DFT results

Compound & Case & Theory & Remark & Result \\
\hline
amorphous MoO3 with 4.1 OH per nm² (a model of molybdenum's native oxide), carrying the product of O-H* + Ru(tmm)(CO)3 → O-Ru(CO)3(tmm·H)* & reaction Ru(CO)3(tmm·H)* + H2 → Ru(CO)2(tmm·H)(H2)* + CO, 1.46 nm² cell & rev-vdW-DF2//r²SCAN+rVV10 & not checked against measurements; one patch of a glass that a learned potential made & ΔE$_r$ for forming the adsorbed products from the non-interacting reactants 0.84 eV; reaction energy from the separated reactants to the separated products 1.04 eV; product desorption energy 0.20 eV \\
clean Cu(111) & reaction C5H9O2* → C5H9O* + O* at a full inhibitor layer of pivalic acid (bound by tBuCOOH → C5H9O2* + ½ H2; 3.4 per nm²), 1.48 nm² periodic slab model & optB88-vdW//r²SCAN+rVV10 & r2SCAN+rVV10 missed its lab check on layers' densities and losses & barrier height 1.86 eV \\
clean Rh(111) & reaction Ru(EtCp)2 → C14H17Ru* + H* (by C-H scission; Ru(EtCp)2 = bis(ethylcyclopentadienyl)ruthenium) at a full inhibitor layer of (dimethylamino)trimethylsilane (bound by SiMe3(NMe2) → SiC5H14N* + ½ H2; 2.0 per nm²), less one molecule per cell,, 0.99 nm² periodic slab model & r²SCAN+rVV10 & r2SCAN+rVV10's magnetism here may be an artefact & Bader atomic charge of the Rh atom taking part in the reaction, at the transition state 0.06 e; Bader atomic charge of the C atom taking part in the reaction, at the transition state -0.18 e; Bader atomic charge of the H atom taking part in the reaction, at the transition state 0.03 e \\
amorphous SiO$_2$ film surface with an areal OH density of 4.1/nm² & reaction [C7H5O2]* + Ru(EtCp)2 → EtCp* + [C7H5O2]Ru(EtCp) (Ru(EtCp)2 = bis(ethylcyclopentadienyl)ruthenium) at a full inhibitor layer of benzoic acid (bound by PhCOOH + OH* → C7H5O2* + H2O; 3.4 per nm²), less one molecule per cell,, 1.45 nm² periodic slab model & r²SCAN+rVV10 & not checked against measurements; one patch of a glass that a learned potential made; the slab has a lower form & reaction energy from the separated reactants to the separated products 3.04 eV \\
amorphous HfO2 with 6.7 OH per nm² & reaction O-H* + Hf(NMe2)4 → O-Hf(NMe2)3* + HNMe2 (Hf(NMe2)4 = tetrakis(dimethylamido)hafnium) at a full inhibitor layer of phenylphosphonic acid (bound by PhPO3H2 + OH* → PC6H5O3* + H* + H2O; 3.3 per nm²), less one molecule per cell,, 1.19 nm² cell & HSE06-D3(BJ)//r²SCAN+rVV10 & not checked against measurements; one patch of a glass that a learned potential made & apparent activation energy relative to the separated reactants -0.48 eV; reaction barrier from the adsorbed state 0.64 eV; increase in TS energy caused by the inhibitor, relative to the uninhibited surface, each at its best site 1.57 eV; ΔE$_r$ for forming the adsorbed products from the non-interacting reactants -1.40 eV; reaction energy from the separated reactants to the separated products -2.49 eV \\
bare Ru(0001) & bis(ethylcyclopentadienyl)ruthenium adsorbed on a full inhibitor layer of (3-aminopropyl)triethoxysilane (bound by APTES → SiC9H22NO3* + ½ H2; 1.3 per nm²), less one molecule per cell,, 1.57 nm² cell & optB88-vdW//r²SCAN+rVV10 & not checked against measurements & molecular adsorption energy, E(surface + molecule) − E(surface) − E(molecule) -1.43 eV \\
bare TiN(100) & reaction AlH3(NMe3) → AlH3* + NMe3* (AlH3(NMe3) = trihydrido(trimethylamine)aluminium) at a full inhibitor layer of butanethiol (bound by BuSH → C4H9S* + ½ H2; 5.6 per nm²), 1.78 nm² cell, gas at 10 Pa & transition-state theory on r²SCAN+rVV10 & not checked against measurements; from a constrained structure, not a true saddle; the inhibitors move aside, over an unknown barrier; the reference layer relaxed to a lower form; with estimated vibrations & log10 of the prefactor of the reaction from the adsorbed state in s⁻¹ at 250 °C 12.5; lg(k/s⁻¹) for the reaction starting from the adsorbed state, 250 °C -30.6 \\
bare W(110) & Hf(NO3)4 adsorbed on a full inhibitor layer of aniline (bound by aniline → C6H6N* + ½ H2; 2.7 per nm²), 1.48 nm² cell, gas at 10 Pa & transition-state theory on optB88-vdW//r²SCAN+rVV10 & not checked against measurements; the adsorbed precursor is ionized, so this holds only at about one per cell; with estimated vibrations & lg θ$_{eq}$ for molecular adsorption at 250 °C, with no reactions considered -1.0 \\
bare Co(0001) & reaction C5H14NSi* → CH3* + C4H11NSi* at a full inhibitor layer of (dimethylamino)trimethylsilane (bound by SiMe3(NMe2) → SiC5H14N* + ½ H2; 2.0 per nm²), 1.47 nm² cell & optB88-vdW//r²SCAN+rVV10 & r2SCAN+rVV10 missed its lab check on layers' densities and losses; the products may lie far above their lowest places & energy of reaction to the adsorbed products 0.28 eV \\
bare Mo(110) & reaction MoO2Cl2 → MoO2Cl* + Cl* at a full inhibitor layer of benzoic acid (bound by PhCOOH → C7H5O2* + ½ H2; 2.0 per nm²), less one molecule per cell,, 1.54 nm² cell & optB88-vdW//r²SCAN+rVV10 & not checked against measurements & ΔE$_r$ for forming the adsorbed products from the non-interacting reactants -5.09 eV \\
clean distorted cubic-phase TaN(100) & MoO2Cl2 adsorbed on a full inhibitor layer of pyridine (bound by pyridine → C5H4N* + ½ H2; 5.2 per nm²), less one molecule per cell,, 1.54 nm² periodic slab model & transition-state theory on rev-vdW-DF2//r²SCAN+rVV10 & not checked against measurements; its electronic state is in doubt; the ideal slab's distortion is peculiar to this cell; with estimated vibrations & molecular desorption activation energy from the local Arrhenius slope at 400 °C 2.97 eV; common logarithm of k$_{des}$ in s⁻¹ for the molecularly adsorbed species leaving intact at 250 °C -8.8; common logarithm of k$_{des}$ in s⁻¹ for the molecularly adsorbed species leaving intact at 400 °C -2.4; common logarithm of k$_{des}$ in s⁻¹ for the molecularly adsorbed species leaving intact at 550 °C 1.6 \\
β-Si$_3$N$_4$(0001) with a mixed termination of Si-H at 6.0 nm⁻² and NH at 6.0 nm⁻² & reaction Si-H* + Ru(tmm)(CO)3 → Si-Ru(CO)3(tmm·H)* (Ru(tmm)(CO)3 = tricarbonyl(trimethylenemethane)ruthenium), 1.50 nm² periodic slab model & optB88-vdW//r²SCAN+rVV10 & r2SCAN+rVV10 missed its lab check on barriers; from a constrained structure, not a true saddle & reaction barrier from the adsorbed state 1.86 eV; apparent activation energy relative to the separated reactants 1.22 eV \\
bare Ir(111) & tetrakis(dimethylamido)hafnium adsorbed on a full inhibitor layer of aniline (bound by aniline → aniline*; 1.3 per nm²), 1.59 nm² cell & transition-state theory on rev-vdW-DF2//r²SCAN+rVV10 & not checked against measurements; with estimated vibrations & molecular desorption activation energy from the local Arrhenius slope at 250 °C 0.96 eV; common logarithm of k$_{des}$ in s⁻¹ for the molecularly adsorbed species leaving intact at 150 °C 7.6; common logarithm of k$_{des}$ in s⁻¹ for the molecularly adsorbed species leaving intact at 250 °C 9.8; common logarithm of k$_{des}$ in s⁻¹ for the molecularly adsorbed species leaving intact at 350 °C 11.3 \\
wurtzite-type CoO(0001) surface with a bridging OH coverage of 5.7 nm⁻² (model of the native oxide of Co) & HfCl4 adsorbed on a full inhibitor layer of (dimethylamino)trimethylsilane (bound by SiMe3(NMe2) + H* → SiC3H9* + C2H7N; 2.8 per nm²), 1.40 nm² periodic slab model & r²SCAN+rVV10 & - & d(Hf_mol···H_inh), shortest 2.99 Å; Hf height of the precursor above the pristine layer's top heavy atom 3.5 Å; net charge of the adsorbed molecule by Bader charge analysis 0.00 e \\
amorphous Ta2O5 with 4.7 OH per nm² & reaction MoCp2H2 → MoH(C5H5)2* + H* (MoCp2H2 = bis(cyclopentadienyl)dihydridomolybdenum), 1.27 nm² cell & rev-vdW-DF2//r²SCAN+rVV10 & r2SCAN+rVV10 missed its lab check on barriers; one patch of a glass that a learned potential made; the slab has a lower form & reaction barrier from the adsorbed state 1.73 eV; apparent activation energy relative to the separated reactants 0.61 eV \\
Ge(100)-(2×1), with one H on each dimer atom & reaction Ge-H* + SnCl4 → Ge-SnCl3* + HCl, 1.28 nm² cell, gas at 10 Pa & transition-state theory on rev-vdW-DF2//r²SCAN+rVV10 & this method missed its lab check on sticking probabilities; an approximate top, which may be no true saddle & lg(k/s⁻¹) for the reaction starting from the adsorbed state, 250 °C 4.2 \\